- Ba4SiCl4 (C2/m), (001) surface, 9.7 Å film: MS1 (remark: doubtful: it includes the strain energy of another functional's geometry) γ_surf 0.11 J/m2
- Ti4W (P21/m), (010) surface, 4.6 Å film: rev-vdW-DF2 (remark: doubtful: it includes the strain energy of another functional's geometry) γ_surf 2.17 J/m2